## α-cristobalite SiO2(101) (Si-H coverage 4.9 nm⁻²), butanethiol adsorbed, 1.63 nm² surface unit cell, gas-phase pressure of 10 Pa
transition-state theory on rev-vdW-DF2//r²SCAN+rVV10 results
remark: not checked against measurements
log10 of the equilibrium site occupancy (fraction of sites) by the intact molecule at 250 °C, neglecting reactions: -9.7